When yttrium(III) selenide (C2/m) (-3% equibiaxial strain in (001)) is calculated with HSE06, the calculated band gap is 1.83 eV.

We ran PBEsol+DMFT on La2RhPtGa6 (Amm2) and found that its calculated band gap is 0.00 eV.

We ran HSE06 on Zn5BeS3Te3 (P3m1) and found that its calculated band gap is 1.27 eV.

We ran LDA on HfScB4 (Immm) and found that its calculated band gap is 0.00 eV.

We ran HSE06 on lead(IV) sulfide (I4/mcm) and found that its calculated band gap is 0.55 eV.

We ran PBEsol on AlCoFeTi (F-43m) (remark: doubtful: the gap is so narrow that the bands may be crossed or inverted) and found that its calculated band gap is 0.04 eV.

When NiSr (P6_3/mmc) (keeping the BaNi lattice) is calculated with r2SCAN, the calculated band gap is 0.00 eV.

We ran HSE06+D3 on YHTeSe (Pm) and found that its calculated band gap is 1.67 eV.

We ran PBEsol on SnCSi (Imm2) and found that its calculated band gap is 0.00 eV.

When InBiNa2S4 (P2/m) (keeping the Na2BiInSe4 lattice) is calculated with r2SCAN, the calculated band gap is 1.41 eV.

When MgAs2O6 (P-31m) (-1.6% uniaxial strain along [11-20]) is calculated with TPSS, the calculated band gap is 3.15 eV.

When CsCl-type H4NF is calculated with r2SCAN, the calculated band gap is 7.38 eV.

When AlCdSbSe (R3m) is calculated with WC, the calculated band gap is 0.34 eV.

When 2H delafossite copper aluminum oxide (-1.5% [1-100] uniaxial strain) is calculated with DD-RSH-CAM, the calculated band gap is 4.29 eV.

When Mg3Cd2ZnTe6 (P-4m2) is calculated with HSE06, the calculated band gap is 2.37 eV.

We ran HSE06 on Al2SrC2 (P-3m1) (+0.8% equibiaxial strain in (0001)) and found that its calculated band gap is 1.15 eV.

When AlGa2AsSb2 (I-4m2) (-3% [110] uniaxial strain) is calculated with HSE06, the calculated band gap is 0.00 eV.

We ran HSE06 on Sr4AsBiO (I4mm) (keeping the Sr4PBiO lattice) and found that its calculated band gap is 1.69 eV.

When WGeSi (I4mm) is calculated with HISS, the calculated band gap is 0.00 eV.

We ran HSE06 on cadmoselite (cadmium selenide) and found that its calculated band gap is 1.58 eV. In experiments on it, the band gap is 1.7 eV (300 K).

We ran rev-vdW-DF2 on In2Sc2LuN5 (Imm2) and found that its calculated band gap is 1.17 eV.

When InAl2P2As (I-4m2) (-3.6% uniaxial strain along [110], other dimensions held) is calculated with HSE06, the calculated band gap is 1.88 eV.

We ran HSE06 on α-copper indium diselenide (+2.4% equibiaxial strain in (110)) and found that its calculated band gap is 0.69 eV. Experimentally, unstrained CuInSe2 (chalcopyrite, I-42d) has a band gap of 1.0 eV (298 K).

We ran HSE06 on In4N2PAs (I-4) (+3% equibiaxial strain in (001)) and found that its calculated band gap is 0.17 eV.